{"formula": "monoclinic HfO2", "sg": "P21/c", "case": "Al on Hf's site next to S on O's site", "xc": "r²SCAN", "remark": "a level of Al_Hf–S_O may be missing", "binding energy of the complex for Al_Hf¹⁻ + S_O⁴⁺ ⇌ (Al_Hf-S_O)³⁺ (positive if bound) [eV]": 3.91, "binding energy of the complex for Al_Hf¹⁻ + S_O⁰ ⇌ (Al_Hf-S_O)¹⁻ (positive if bound) [eV]": 1.36}